First-principles data

Task: estimate the DFT (PBEsol) result for TiTaAl4 (space group Cmcm).
Answer: wavenumber of the lowest-lying optical phonon at the Brillouin zone centre (negative if imaginary) 119.7 cm^-1

Q: What does DFT (PBEsol) give for LaLuO3 (space group P63/mmc) (remark: without LO-TO splitting)?
A: The maximum zone-center phonon frequency (no LO-TO splitting) is 585 cm^-1.

Q: What does PBEsol+D3(BJ) give for Sb replacing Se (next to 2 Hg and 2 Zn) in ordered Cd0.2Hg0.4Zn0.4Se (space group F222) (1/15 substitution) (remark: doubtful: it includes the strain energy of another functional's geometry)?
A: The energy of substitution is 1.96 eV.

Task: estimate the r2SCAN+rVV10 result for the (001) face of IrNi2 (space group I4/mmm) (t_film = 20.6 Å) (remark: doubtful: it includes the strain energy of another functional's geometry).
Answer: specific surface energy 2.69 J/m^2

Q: What does DFT (r2SCAN) give for Ba2CaReO6 (space group Fm-3m)?
A: The density of states within about 0.4 eV of the Fermi energy is 0.487 states/eV per atom.

Task: estimate the r2SCAN+D3(BJ) result for Ge replacing P (next to 2 Al and 2 In) in ordered In0.625Al0.375P0.25As0.75 (space group Cm) (1/4 substitution).
Answer: calculated widest gap in the density of states around E_F 0.956 eV and calculated highest occupied to lowest unoccupied eigenvalue gap 0.000 eV

Q: What does MACE-MPA-0 (machine-learned potential) give for IrCoGeO6 (space group P-31m)?
A: The V/N is 10.0 Å³/atom.

Task: estimate the hybrid DFT (HSE06) result for MoInO4 (space group Cmmm).
Answer: calculated energy gap 1.94 eV

Q: What does MACE-MPA-0 (machine-learned potential) give for Sr12AgPt3 (space group R-3)?
A: The S-wave velocity of the polycrystalline material is 1.559 km s⁻¹ and the Debye temperature derived from elastic moduli is 146.2 K.

Task: estimate the HISS result for the (110) surface of Ta2W (space group Cmcm) (9.4 Å film).
Answer: density of states within about 0.2 eV of the Fermi energy 0.605 states/eV per atom

Task: estimate the DFT (r2SCAN) result for Pt substituting for Pd (next to 8 Pd and 4 Sn) in Pd2AgSn (space group P4/mmm) (1 in 16).
Answer: lattice parameter along the a axis 3.998 Å, cell length c 8.453 Å, mean dopant–neighbour distance over the 12 closest atoms 2.840 Å and relative variation of the volume per atom 0.062 %

Task: estimate the DFT (PBEsol) result for the (11-20) surface of Mg2Pd3Sb (space group P-3m1) (9.1 Å film).
Answer: density of states within about 0.2 eV of the Fermi energy 0.347 states/eV per atom

Q: What does DFT (r2SCAN) give for a neutral As-on-Se antisite in Y8As4PSe3 (space group R-3m) (32 atoms per supercell, pure elements as reference)?
A: The ΔE_f is 0.51 eV.

Task: estimate the DFT (LDA) result for Ta replacing Ge in GeS2 (space group P42/nmc) (1/8 substitution) (remark: doubtful).
Answer: total magnetization of the cell 0.000 Bohr magnetons and highest spin moment of any atom 0.001 Bohr magnetons

Q: What does DFT (r2SCAN) give for the (001) face of TaPt2 (space group Pnma) (t_film = 4.3 Å)?
A: The workfunction is 4.22 eV.

Task: estimate the vdW-DF3-opt2 result for V3Ru3Ga2 (space group R3m) (remark: doubtful: it includes the strain energy of another functional's geometry).
Answer: formation energy from the elements -0.35 eV atom⁻¹

Q: What does SOGGA11 give for a neutral Al-on-Cu antisite in TaCu2Al (space group P4/mmm) (32 atoms per supercell, pure elements as reference) (remark: doubtful: it includes the strain energy of another functional's geometry)?
A: The ΔE_f is 0.16 eV.

Task: estimate the r2SCAN+D3(BJ)-ATM result for LaAuO (space group R-3m).
Answer: calculated energy gap 0.79 eV

Q: What does hybrid DFT (HSE06) give for Zn replacing Cu (site 3 of 3) in Sr2LaCu9 (space group C2/m) (1/27 substitution) (remark: doubtful: it includes the strain energy of another functional's geometry)?
A: The energy of substitution is -0.33 eV.

Task: estimate the hybrid DFT (HSE06) result for Ni replacing Sn in stannite Cu2HgSnTe4 (1/4 substitution).
Answer: calculated highest occupied to lowest unoccupied eigenvalue gap 0.000 eV and total magnetization of the cell 2 Bohr magnetons

Q: What does DFT (r2SCAN) give for Al5Ga3Ge4O20 (space group P1) (remark: doubtful)?
A: The E_onset (α = 10 μm⁻¹) is 5.659 eV.

Task: estimate the DFT (PBEsol) result for a neutral Pd-site vacancy (site 3 of 5) in ordered Zr0.5Ti0.5Pd7 (space group P4/mmm) (32 atoms per supercell).
Answer: density of states within about 0.4 eV of the Fermi energy 0.987 states/eV per atom

Q: What does OFR2 give for Ir replacing Zn in cubic ZnSe (1/16 substitution)?
A: The total magnetization of the cell is 3 Bohr magnetons and the highest spin moment of any atom is 1.638 Bohr magnetons.

Task: estimate the DFT (r2SCAN) result for a neutral Ca-site vacancy (site 3 of 4) in Ca7Sn2GeN2 (space group Cmmm) (24 atoms per supercell, pure elements as reference).
Answer: ΔE_f 3.37 eV